Calculated properties

Compound  Case  Theory  Remark  Result
single Zn atom on free-standing ML 1H-WSe2 with an in-plane Se divacancy, both vacancies in the top face at adjacent sites  where it lands from below  r2SCAN+rVV10  this method missed its lab check  h above the central plane of the sheet -4.54 Å
one Ru atom on free-standing monolayer h-BN with a 21.8° tilt boundary of pentagons and heptagons, with N-N bonds  at the transition state for passing through  r2SCAN+rVV10  the highest hop lies on one face, not in the crossing  h above the central plane of the sheet 1.88 Å; Bader charge of Ru 0.38 e; μ_Ru (Hirshfeld) 1.98 μ_B; total magnetic moment 2 μ_B; distance of closest approach between Ru and N atoms 1.96 Å; distance of closest approach between Ru and B atoms 2.20 Å
single Pt atom on suspended single-layer 1H-MoS2 with one V_S in the top face  at the transition state for passing through  r2SCAN+rVV10  -  h above the central plane of the sheet -0.19 Å; Bader charge of Pt -0.40 e; μ_Pt (Hirshfeld) 0.32 μ_B; total magnetic moment 2 μ_B; distance of closest approach between Pt and S atoms 2.28 Å; distance of closest approach between Pt and Mo atoms 2.44 Å
single Hf atom on suspended single-layer 1H-MoS2 with one V_S in the top face  where it lands from above  r2SCAN+rVV10  this method missed its lab check  h above the central plane of the sheet 1.97 Å
Hf single atom + V_S(top) in free-standing GaS monolayer  where it lands from below  r2SCAN+rVV10  this method missed its lab check  h above the central plane of the sheet -3.82 Å
single Al atom on suspended single-layer 1H-MoSe2 with one V_Se in the top face  where it lands from below  r2SCAN+rVV10  this method missed its lab check  h above the central plane of the sheet -3.42 Å
In single atom + V_Se(top) in free-standing GaSe monolayer  where it lands from below  r2SCAN+rVV10  this method missed its lab check  h above the central plane of the sheet -4.58 Å
one vanadium atom on an unsupported 1H-WS2 monolayer with two neighbouring sulfur vacancies on the upper side  where it lands from above  r2SCAN+rVV10  this method missed its lab check  h above the central plane of the sheet 1.90 Å
Co adatom on a free-standing h-BN monolayer with a 21.8° 5-7 grain boundary with N-N bonds  at the transition state for passing through  r2SCAN+rVV10  the highest hop lies on one face, not in the crossing  h above the central plane of the sheet 1.83 Å; Bader charge of Co 0.42 e; μ_Co (Hirshfeld) 3.21 μ_B; total magnetic moment 3 μ_B; distance of closest approach between Co and N atoms 1.89 Å; deformation energy of the sheet 2.10 eV
Re adatom on free-standing O-doped 1H-MoS2 monolayer (one upper-face S replaced by O)  where it lands from below  r2SCAN+rVV10  this method missed its lab check  h above the central plane of the sheet -2.79 Å
Ru single atom + V_Se(top) in free-standing GaSe monolayer  at the transition state for passing through  r2SCAN+rVV10  the highest hop lies on one face, not in the crossing  h above the central plane of the sheet -3.64 Å; Bader charge of Ru 0.42 e; μ_Ru (Hirshfeld) 2.48 μ_B; total magnetic moment 4 μ_B; distance of closest approach between Ru and Se atoms 2.47 Å; deformation energy of the sheet 0.92 eV
single Au atom on free-standing ML 1H-MoS2 with an in-plane S divacancy, both vacancies in the top face at adjacent sites  where it lands from above  r2SCAN+rVV10  this method missed its lab check  h above the central plane of the sheet 1.94 Å